First-principles data

Li4ThBi2Te [No. 166]; r²SCAN+rVV10; density 6.38 g cm⁻³; energy above the convex hull of competing phases 6 meV per atom; E_coh 3.43 eV atom⁻¹